Calculated properties

HISS gives interstitial H near the interface of HfO2 on Ge(001) (1.2 Å into the Ge from interface 2, the lower (001) face of Ge against HfO2, bonded to 1 O at charge +1, bonded to 1 O at charge -1) (remark: one site in one model; one charge is only metastable; includes a wider rearrangement of the stack; its depth differs with its charge; the same calculation in HSE06 missed its lab check) a thermodynamic transition level ε(+1/0) relative to the Ge valence band maximum of 1.16 eV.

r2SCAN gives near-interface O vacancy in Al₂O₃/Ge(001) (6.0 Å into the amorphous Al2O3 from interface 2, the lower (001) face of Ge against Al2O3, at a site bonded to 3 Al) (remark: one site in one model; one charge is only metastable; includes a wider rearrangement of the stack; not converged with the cell's size; a lower structure may be missing; the same calculation in HSE06 missed its lab check) a thermodynamic transition level ε(+2/+1) relative to the Ge valence band maximum of 0.75 eV.

TASK predicts that an undercoordinated Ge site (one dangling bond, three bonds to Ge) occupied by B instead of Ge near the interface between a film of GeO₂ and its Ge(001) substrate (0.8 Å into the Ge from interface 1) (remark: one site in one model; one charge is only metastable; the same calculation in HSE06 missed its lab check) has a thermodynamic transition level ε(-1/-2) relative to the Ge valence band maximum of 1.05 eV.